Formula, Symmetry, Functional, Result
TiVRuAl, "F-43m, cubic", r²SCAN, "bare Drude plasma energy 3.53 eV; lowest volume plasmon energy Ep 18.73 eV; solar absorptance of an opaque sample 49 %; T_vis of a 10 nm film 18 %; mean ε2 over 800–2500 nm (interband only, no Drude term) 12"
Ir6Zn5Sn, "Immm, orthorhombic", r²SCAN, bare Drude plasma energy 6.40 eV; minimum unscreened plasma energy over polarizations 6.09 eV; lowest volume plasmon energy Ep 19.60 eV; solar absorptance of an opaque sample 38 %; T_vis of a 10 nm film 31 %; energy width ΔE of the hyperbolic window 0.00 eV
Ti6Ge2As, "P-62m, hexagonal", r²SCAN, bare Drude plasma energy 2.19 eV; minimum unscreened plasma energy over polarizations 1.56 eV; lowest volume plasmon energy Ep 18.48 eV; plasmonic FOM (−Re ε/Im ε) at 633 nm 0.37; solar absorptance of an opaque sample 43 %; T_vis of a 10 nm film 34 %
Zr5Ge2Bi2, Cmce, r²SCAN, bare Drude plasma energy 1.96 eV; minimum unscreened plasma energy over polarizations 1.91 eV; lowest volume plasmon energy Ep 17.05 eV; solar absorptance of an opaque sample 49 %; T_vis of a 10 nm film 30 %; energy width ΔE of the hyperbolic window 0.00 eV
ZrTiTe4, "C2/m, monoclinic", r²SCAN+rVV10, bare Drude plasma energy 2.21 eV; minimum unscreened plasma energy over polarizations 1.52 eV; lowest volume plasmon energy Ep 17.30 eV; solar absorptance of an opaque sample 57 %; T_vis of a 10 nm film 51 %; energy width ΔE of the hyperbolic window 0.02 eV
Ba2Ni2Cu, "Immm, orthorhombic", r²SCAN, bare Drude plasma energy 3.04 eV; minimum unscreened plasma energy over polarizations 1.79 eV; lowest volume plasmon energy Ep 8.27 eV; solar absorptance of an opaque sample 46 %; T_vis of a 10 nm film 29 %; energy width ΔE of the hyperbolic window 0.00 eV
LaRhGa11, C2/m, r²SCAN, bare Drude plasma energy 5.09 eV; minimum unscreened plasma energy over polarizations 3.99 eV; lowest volume plasmon energy Ep 13.89 eV; plasmonic FOM (−Re ε/Im ε) at 633 nm 0.61; solar absorptance of an opaque sample 25 %; T_vis of a 10 nm film 13 %
Ba2MgPd3As4, "P-4m2, tetragonal", r²SCAN, bare Drude plasma energy 3.55 eV; minimum unscreened plasma energy over polarizations 2.10 eV; lowest volume plasmon energy Ep 12.63 eV; plasmonic FOM (−Re ε/Im ε) at 633 nm 0.30; solar absorptance of an opaque sample 48 %; T_vis of a 10 nm film 63 %
Hf2RuGa3, P63/mmc, r²SCAN, bare Drude plasma energy 2.79 eV; minimum unscreened plasma energy over polarizations 2.23 eV; lowest volume plasmon energy Ep 17.81 eV; solar absorptance of an opaque sample 47 %; T_vis of a 10 nm film 23 %; energy width ΔE of the hyperbolic window 0.00 eV
YAlSn, "Cmcm, orthorhombic", r²SCAN, bare Drude plasma energy 4.02 eV; minimum unscreened plasma energy over polarizations 3.32 eV; lowest volume plasmon energy Ep 14.26 eV; solar absorptance of an opaque sample 43 %; T_vis of a 10 nm film 19 %; energy width ΔE of the hyperbolic window 0.00 eV
Ce2TiReN6, "P21/c, monoclinic", r²SCAN, bare Drude plasma energy 2.59 eV; minimum unscreened plasma energy over polarizations 2.32 eV; lowest volume plasmon energy Ep 13.90 eV; solar absorptance of an opaque sample 55 %; T_vis of a 10 nm film 26 %; energy width ΔE of the hyperbolic window 0.00 eV
Nb12PdGa3, "Pmmm, orthorhombic", r²SCAN, bare Drude plasma energy 2.95 eV; minimum unscreened plasma energy over polarizations 2.44 eV; lowest volume plasmon energy Ep 19.58 eV; plasmonic FOM (−Re ε/Im ε) at 633 nm 0.25; solar absorptance of an opaque sample 34 %; T_vis of a 10 nm film 17 %